Computed values

| formula | case | theory | remark | average O–Ga ICOHP of added O atoms bonded to 1 As and 1 Ga [eV] | mean O-Ga bond order ICOBI for added O bonded to 1 As and 1 Ga | mean O–As bond ICOHP for added O coordinated by 1 As and 1 Ga atoms [eV] | mean O–As ICOBI bond order of added O atoms bonded to 1 As and 1 Ga |
|---|---|---|---|---|---|---|---|
| O-covered GaAs(110) at a coverage of 13.3 O atoms/nm², starting from the clean surface | 1.35 nm² cell | r²SCAN+rVV10 | a rebuilt layer, which a real surface needn't reach; from a provisional projection | -6.58 | 0.70 | -7.76 | 0.89 |